Calculated properties

Task: estimate the r2SCAN result for Ni substituting for Co in AuCo2Te4 [I4_1/amd, tetragonal] (on 1 of 8 sublattice sites).
Answer: density of states within about 0.4 eV of the Fermi level 0.355 states/eV per atom

Task: estimate the r²SCAN+rVV10 result for Ni substituting for Cu in Al3CuPt4Sr2 [P-4m2, tetragonal] (on 1 of 4 sublattice sites).
Answer: density of states within about 0.4 eV of the Fermi level 0.464 states/eV per atom

Q: What does HSE06 give for Cd substituting for Al in Al3Au7 [P6_3mc, hexagonal] (on 1 of 12 sublattice sites)?
A: The density of states within about 0.4 eV of the Fermi level is 0.233 states/eV per atom.

Task: estimate the HISS result for a neutral Ge vacancy (next to 4 Ge, 1 Nb, 1 Si and 4 W) in NbWGe2Si2 [P4mm] (24-atom cell).
Answer: density of states within about 0.4 eV of the Fermi level 0.295 states/eV per atom

Task: estimate the PBEsol result for V2AgCuO6 [Immm, orthorhombic].
Answer: density of states within about 0.4 eV of the Fermi level 0.383 states/eV per atom

Q: What does r²SCAN+D3(BJ) give for P substituting for N (5-fold site) in Nb4N5 [I4/m, tetragonal] (on 1 of 20 sublattice sites)?
A: The density of states within about 0.4 eV of the Fermi level is 0.237 states/eV per atom.

Q: What does rVV10 give for Al2Cu3Y [P6/mmm, hexagonal]?
A: The density of states within about 0.4 eV of the Fermi level is 0.462 states/eV per atom.

Task: estimate the r2SCAN result for a neutral In-on-Ag antisite (site 2 of 3) in AuAg5In2 [Pbam] (32-atom cell).
Answer: density of states within about 0.4 eV of the Fermi level 0.283 states/eV per atom

Task: estimate the SG4 result for Sn4ZnPd3La2 [C222, orthorhombic].
Answer: density of states within about 0.4 eV of the Fermi level 0.435 states/eV per atom

Q: What does LDA give for Cl substituting for Te (site 2 of 2) in La4AsTe3 [Cmmm] (1 in 12)?
A: The density of states within about 0.4 eV of the Fermi level is 0.492 states/eV per atom.

Q: What does PBEsol give for neutral antisite Al on the Mg sublattice in AlZnCuY3Mg3 [P-6, hexagonal] (simulation box of 27 atoms)?
A: The density of states within about 0.4 eV of the Fermi level is 0.682 states/eV per atom.

Task: estimate the r2SCAN result for In substituting for Pd in 1T-PdTe2 (on 1 of 9 sublattice sites).
Answer: density of states within about 0.4 eV of the Fermi level 0.482 states/eV per atom

Q: What does v2-sregTM give for a neutral missing Se atom (site 5 of 8) in ZrHf4Se8Te2 [P3m1, trigonal] (simulation box of 45 atoms)?
A: The density of states within about 0.4 eV of the Fermi level is 0.299 states/eV per atom.

Q: What does mBEEF give for the neutral C interstitial in Pd3IrNb4Si4 [Pm, monoclinic] (simulation box of 24 atoms)?
A: The density of states within about 0.4 eV of the Fermi level is 0.492 states/eV per atom.

Q: What does HSE06 give for Ca4Sr4Ba5 [P-1, triclinic]?
A: The density of states within about 0.4 eV of the Fermi level is 1.110 states/eV per atom.

Task: estimate the GAM result for SnIn2Mg9 [P4/mmm, tetragonal].
Answer: density of states within about 0.4 eV of the Fermi level 0.405 states/eV per atom

Task: estimate the optB88-vdW result for Se substituting for S in SnHfS2Te2 [P-3m1, trigonal] (on 1 of 8 sublattice sites).
Answer: density of states within about 0.4 eV of the Fermi level 0.210 states/eV per atom

Q: What does r2SCAN give for a neutral missing Hf atom (8-fold site) in Hf5Ge4 [P6_3/mcm, hexagonal] (simulation box of 36 atoms)?
A: The density of states within about 0.4 eV of the Fermi level is 0.419 states/eV per atom.

Q: What does GFN1-xTB (tight binding) give for SnGe7 [R3, rhombohedral]?
A: The density of states within about 0.4 eV of the Fermi level is 0.321 states/eV per atom.

Task: estimate the SOGGA result for Pd5Ge [C2/m, monoclinic].
Answer: density of states within about 0.4 eV of the Fermi level 0.773 states/eV per atom

Task: estimate the LDA result for In3Sc10Sb3 [P-62m, hexagonal].
Answer: density of states within about 0.4 eV of the Fermi level 0.870 states/eV per atom

Task: estimate the r2SCAN result for Ir3Se2Te4 [C2/m, monoclinic].
Answer: density of states within about 0.4 eV of the Fermi level 0.192 states/eV per atom

Task: estimate the r2SCAN result for a neutral missing Ga atom (site 2 of 6) in Ga6PSb5 [Pm, monoclinic] (simulation box of 24 atoms).
Answer: density of states within about 0.4 eV of the Fermi level 0.311 states/eV per atom

Q: What does r2SCAN give for Ga substituting for Sn in MnPd2Sn [Fm-3m] (1 in 8)?
A: The density of states within about 0.4 eV of the Fermi level is 0.387 states/eV per atom, the spin polarisation near the Fermi level is -13.74 %, the net spin moment of the cell is 34.96 μB and the largest spin moment on one atom is 4.311 μB.

Q: What does HSE06 give for W substituting for Nb in TiV2NbO8 [Cmm2] (1 in 4)?
A: The density of states within about 0.4 eV of the Fermi level is 0.000 states/eV per atom, the net spin moment of the cell is 13 μB and the largest spin moment on one atom is 1.629 μB.

Q: What does r²SCAN+rVV10 give for Ni3Ca2P4 [P-4m2, tetragonal]?
A: The density of states within about 0.4 eV of the Fermi level is 0.475 states/eV per atom.

Q: What does HSEsol give for Sn substituting for Bi in BiIn [P4/nmm, tetragonal] (on 1 of 16 sublattice sites)?
A: The density of states within about 0.4 eV of the Fermi level is 0.275 states/eV per atom.

Task: estimate the MS1 result for Hf substituting for Ti (14-fold site) in Ti6BSb2 [P-62m] (1 in 18).
Answer: density of states within about 0.4 eV of the Fermi level 0.590 states/eV per atom

Task: estimate the HSE06 result for Pb2AsI [R3m, rhombohedral].
Answer: density of states within about 0.4 eV of the Fermi level 0.055 states/eV per atom

Task: estimate the r²SCAN+rVV10 result for CoIrSc2 [P4/mmm, tetragonal].
Answer: density of states within about 0.4 eV of the Fermi level 0.378 states/eV per atom, spin polarisation near the Fermi level 3.76 % and largest spin moment on one atom 1.209 μB

Task: estimate the r2SCAN result for Ga substituting for Pd in delafossite CoPdO2 (on 1 of 7 sublattice sites).
Answer: density of states within about 0.4 eV of the Fermi level 0.177 states/eV per atom

Task: estimate the r2SCAN result for a neutral missing As atom (next to 2 Ni, 2 Pd and 3 Zr) in Ni3PdZr3As4 [Pm, monoclinic] (simulation box of 33 atoms).
Answer: density of states within about 0.4 eV of the Fermi level 0.444 states/eV per atom